Computed values

formula; theory; remark; thermodynamic energy threshold E_thr at 0 K [eV]
SnI2 + O⁻ channel of DEA to gaseous SnOI2; B2GP-PLYP-D3(BJ)//ωB97X-D3(BJ); not checked against measurements; 1.18